compound	space group	system	functional	remark	result
amorphous In-Ga-Zn-O (In:Ga:Zn = 2:3:1)	-	Ga atom (with a share of the trapped electrons; neighbours O at 1.87, 1.89 and 1.91 Å; nearest metal In at 2.62 Å; 1.72 Å from the defect) at an O vacancy holding one H (charge -1; as H on metal; the missing O was bonded to 1 In and 2 Ga; nearest metals Ga at 1.7 Å, In at 1.8 Å, Ga at 2.1 Å, Ga at 3.0 Å and Ga at 3.5 Å)	LAK on r²SCAN geometries	such values missed their lab check; a learned potential made the glass; the structure isn't a minimum in HSE06; metals trap two of the electrons, and in HSE06 such forms are almost never as stable as charge +1; includes a lasting rearrangement of the glass	nuclear quadrupole coupling constant C_Q of ⁷¹Ga -15.5 MHz; asymmetry ηQ of the quadrupole coupling tensor 0.13
bare Rh(111)	-	C atom (bonded to H, 2 C and Ru; one of 4 alike) of intact adsorbed Ru(EtCp)2, coverage 1.01 per nm²	r²SCAN ΔSCF on r²SCAN+rVV10 geometries	its lab check passed, but had no case like this; partly dissociated, with a bond stretched by over 18%	C 1s binding energy (referenced to the Fermi level, calibrated to one measured line) 284.67 eV
Si-substituted Al site at the metastable Al-terminal θ-CuAl2(001)–Ta-terminal WC-type TaN(0001) coincidence-lattice interface	-	1 solute per 1.08 nm², 3:15 surface unit cell match, twist angle 15°, TaN strain 0.1% and -3.7%	r²SCAN	not checked against measurements; an idealized interface, with no sites tried inside the TaN; the clean interface may be only metastable	segregation energy at the most stable site, relative to a substitutional site in bulk CuAl2 (negative = favorable segregation) -0.45 eV
a-InZnO (In:Zn = 1:3)	-	Zn atom (bonded to 4 O; 2.67 Å from the defect) at an O vacancy with one H 3.2 Å away (charge -1; as H on metal; the missing O was bonded to 4 Zn; the metals nearest to the vacant site are Zn at 1.5 Å, Zn at 1.6 Å, Zn at 2.0 Å, Zn at 2.7 Å and Zn at 3.2 Å)	HSE06 on r²SCAN geometries	such values missed their lab check; a learned potential made the glass; it may ionize in a larger cell; metals trap two of the electrons, and in HSE06 such forms are almost never as stable as charge +1	⁶⁷Zn NQCC (C_Q) 30.7 MHz
5-atom manganese nucleus on the surface of monolayer MoSe2	-	lowest-energy structure found, unreacted with the surface	rev-vdW-DF2	the same calculation in r2SCAN+rVV10 missed its lab check; rests on an intact structure that is metastable against reacting with the surface; its magnetic state differs between methods	per-atom dissociation energy of the supported cluster into isolated adatoms 1.11 eV; dissociation energy for loss of one atom as an isolated adatom 1.87 eV; Eb/n relative to isolated gas-phase atoms (positive = bound) 1.84 eV; fragmentation energy, N → 3 + 2 atoms, both fragments adsorbed 2.44 eV
w-aluminum nitride	-	substitutional Li impurity at the Al site next to a substitutional Y impurity at the Al site, charge -1, spin 1/2, about Cs symmetry, nucleus: Al with 4 N at 1.87 to 1.90 Å, 3.09 Å from the atom with the most spin	r²SCAN on HSE06 geometries	-	e²qQ/h of ²⁷Al -1.69 MHz; N↑ − N↓ in the atom's Voronoi cell -0.001 electrons
amorphous Ga-Zn oxide (Ga:Zn = 5:1)	-	O atom (bonded to 3 Ga; 2.80 Å from the defect) at an O vacancy with one H 2.1 Å away (charge -1; as H on metal; the missing O was bonded to 3 Ga; the metals nearest to the vacant site are Ga at 1.5 Å, Ga at 1.7 Å, Ga at 2.5 Å, Ga at 3.5 Å and Zn at 3.5 Å)	LAK on r²SCAN geometries	such values missed their lab check; a learned potential made the glass; metals trap two of the electrons	C_Q (e²qQ/h) of ¹⁷O 3.88 MHz
Bi at a Σ = 13 (431)[-111] symmetric tilt GB in face-centred cubic Cu	-	area per solute atom of 0.98 nm²	PBEsol	only its sign in r2SCAN was checked against measurements	free-surface minus interface segregation energy per solute atom (Rice-Wang, negative = embrittling), with the solute at its as-cleaved surface site -0.99 eV
hydroxylated (-111) surface of monoclinic HfO2 with 2.3 terminal OH/nm² and 2.3 bridging OH/nm²	-	loss peak (mostly the O-H stretch of hydrogen-bonded OH bonded to two Hf; the higher in wavenumber of 2 such) in the infrared difference spectrum (after less before, reacting groups only, field normal to the surface, 20 cm-1 line width) of the step O-H* + O-MoO2Cl* → (O)2MoO2* + HCl (earlier: MoO2Cl2 binds at O-H and loses Cl as HCl), supercell cross-section 1.3 nm²	r²SCAN+rVV10	not checked against measurements; other bonds also changed, which the equation doesn't show; the product may have lower forms	IR intensity loss per cell (equivalent single line of the same peak height) 24 km/mol
bare GaP(110)	-	etch step *PH + HCl(g) → Cl (on 1 Ga) + *PH-H (HCl splitting its H-Cl bond; once the site has reacted with 1 HCl), 1.25 nm² cell	transition-state theory on HSE06-D3(BJ)//r²SCAN+rVV10	not checked against measurements	common logarithm of the reaction frequency per free site in s⁻¹ at 250 °C, gas supplied at 1 Torr 1.7; common logarithm of the reaction frequency per free site in s⁻¹ at 600 °C, gas supplied at 1 Torr 2.3; lg(k/s⁻¹) at 25 °C, reactant already adsorbed -3.1; lg(k/s⁻¹) at 250 °C, reactant already adsorbed 3.9; lg(k/s⁻¹) at 600 °C, reactant already adsorbed 7.7
interstitial H in amorphous In-Al-Zn oxide (In:Al:Zn = 3:1:2)	-	154-atom sample no. 2, Fermi level at the conduction band minimum, against ½H2	DD-PBE0	a learned potential made the glass; not checked against measurements; includes a lasting rearrangement of the glass	formation energy at the energetically preferred site for a hydroxyl beside a pair of trapped electrons, net charge -1 -0.58 eV
N_O near the SiO2/Al0.25Ga0.75N polar-face interfaces	-	5.5 Å into amorphous SiO2 from interface 2 (N face, (000-1), of Al0.25Ga0.75N), site bonded to 2 Si	HISS	one site in one model; shallow levels aren't counted; a more oxidized form may be more stable; its depth differs with its charge	stable charge state at the VBM of Al0.25Ga0.75N 3 e; stable charge state at the CBM of Al0.25Ga0.75N -1 e
clean GaN(10-10)	-	Sn atom (bonded to 4 N, and to N of the surface) of intact adsorbed Sn(NMe2)4, adsorbate coverage of 1.01 per nm²	r²SCAN on r²SCAN+rVV10 geometries	-	Bader charge on Sn in the ground state 2.12 e; Bader charge on core-ionised Sn, counting the hole's positive charge 2.28 e; adsorbate Bader electron gain in the core-hole state (overstates charge transfer) 0.33
hydroxylated (0001) surface of wurtzite ZnO with 5.6 bridging OH groups per nm²	-	surface O atom (bonded to Zn, and to Si of the adsorbate; accepting an H bond from O; 0.6 Å above the adsorbate-free surface's top heavy atom) beside reacted SiH4 (split into SiH3 (on O) and H (on Zn)), adsorbate coverage of 0.92 per nm²	r²SCAN+rVV10	the slab has an unscreened polarization field; other products may be lower	d_O-Zn 1.93 angstrom; r(O_surf–Si_ads) 1.61 angstrom; H···A distance as acceptor A in O–H···A 1.60 angstrom
amorphous HfO2 on amorphous InGaZn4O7	-	Hf atom (bonded to 6 O at 2.01 to 2.24 Å; 2.5 Å from the defect's centre; 4.3 Å into the amorphous HfO2 from the interface) at an O vacancy (charge +2; 3.1 Å into the amorphous HfO2 from the interface) in a stack	HSE06 ΔSCF	atoms' shifts narrowly missed their lab check; one small model of the interface; includes a wider rearrangement of the stack; the frozen core made Hf's shifts 21% too large in test molecules	Hf 4f chemical shift from the average binding energy in the bulk-like region of the amorphous HfO2 in the absence of the defect 0.52 eV
gas-phase dissociative ionization e⁻ + Sc(OEt)3 → Sc(OEt)2 + OEt⁺ (rearranged) + 2 e⁻	-	-	B2GP-PLYP-D3(BJ)//ωB97X-D3(BJ)	not checked against measurements	minimum energy thermochemically required for the reaction at 0 K 11.22 eV
Mo(110) + 0.5 ML O (3-fold hollow, 2×1)	-	one impact of a neutral 15 eV Ar atom, incident along the normal, on a line that passes 0.97 Å from Mo 0.1 Å below the top and 1.70 Å from Mo at the top, slab at 0 K, depths below the host's highest atom, negative above it	r²SCAN molecular dynamics	one trajectory, not a mean	E_kin of the projectile at 52.7 fs 2.80 eV; E_kin of the projectile at 67.5 fs 4.52 eV; E_kin of the projectile at 81 fs 5.07 eV; E_kin of the projectile at 94.1 fs 5.21 eV; E_kin of the projectile at 107 fs 5.23 eV; E_kin of the projectile at 119.9 fs 5.22 eV
sphalerite zinc(II) selenide	-	substitutional Nb impurity at the Zn site	r²SCAN	the spin is unsure	no. of unpaired electrons for defect charge +3 0.0; no. of unpaired electrons for defect charge +2 1; no. of unpaired electrons for defect charge +1 2; no. of unpaired electrons for defect charge 0 3; Nb site-projected magnetic moment inside the PAW augmentation sphere, defect charge +2 0.76 Bohr magnetons; Nb site-projected magnetic moment inside the PAW augmentation sphere, defect charge +1 1.45 Bohr magnetons
diplatinum silicide	#139	substrate-free layer, 1.22 nm thick, parallel to the (112) plane, 6-layer slab at 300 K, current in the [11-1] direction	RPBE on rescaled r²SCAN geometries	not checked against measurements	ballistic conductance per unit width at E − EF = -0.2 eV 9.16 G₀/nm; ballistic conductance per unit width at E − EF = -0.1 eV 8.77 G₀/nm; ballistic conductance per unit width at E − EF = +0.1 eV 8.38 G₀/nm; ballistic conductance per unit width at E − EF = +0.2 eV 10.6 G₀/nm
(Ba,W)-codoped HfO2 in the non-polar Pbcn phase, with Ba on 6.25% and W on 6.25% of cation sites	-	unstressed, disorder represented by a single Hf28Ba2W2O64 quasirandom cell	HSE06 on r²SCAN+rVV10 geometries	not checked against measurements	computed band gap (counting any defect levels) 4.2 eV
H-terminated Si(110) (initially one H per surface Si) with 9.6 H atoms per nm² replaced by F	-	recoil ejection of SiF from the surface, recoil group: whole SiF, direction: outward normal, Si-Si bonds to surface: 3, depth of group's Si below highest atom: 1.34 Å, cell: 1.25 nm², temperature: 0 K	PBEsol on r²SCAN geometries	the same calculation in r2SCAN missed its lab check on differences between elements' cohesive energies	unrelaxed binding energy of SiF (cost of removal as a neutral unit, all atoms fixed) 6.22 eV
atomic N adsorbed on Ir(111) precovered with 2.5 Me-amd per nm²	-	1.61 nm² cell, Me-amd: N,N'-dimethylacetamidinate	RPBE//rev-vdW-DF2	the same calculation in rev-vdW-DF2 missed its lab check on clean surfaces; the clean surface's cell may differ in width	ΔE_ads relative to the clean surface (positive = weaker adsorption) -0.17 eV
Al_Ti substitution in the TiN(001)/amorphous ZrO2/TiN(001) sandwich containing 5.2 extra O per nm²	-	outermost electrode layer at interface 1, site coordinated by 5 N + 1 O, 8.6×10¹³ cm⁻²	LAK	one site in one model; not checked against measurements	formation energy at the electrode's Fermi level, against fcc Al and hcp Ti 1.56 eV
amorphous In-Ga-Zn-O (In:Ga:Zn = 1:2:1)	-	O atom (neighbours In at 2.14 Å (which has 5 O), In at 2.17 Å (6 O), Zn at 2.18 Å (5 O), In at 2.19 Å (6 O); 2.9 Å from the defect) at an O vacancy holding one H (charge +1; as H on metal; the missing O was bonded to 1 In and 2 Ga; nearest metals Ga at 1.7 Å, In at 2.7 Å, Ga at 2.9 Å, Ga at 3.0 Å and Zn at 3.1 Å)	HSE06 on r²SCAN geometries	such values missed their lab check; a learned potential made the glass	C_Q (e²qQ/h) of ¹⁷O -3.51 MHz; asymmetry ηQ of the quadrupole coupling tensor 0.89